First-principles data

Rb2SiS3 (C2/m), element: Si | r2SCAN, harmonic | square root of the one-axis MSD of silicon atoms at 298 K calculated with the r²SCAN functional: 0.128 Å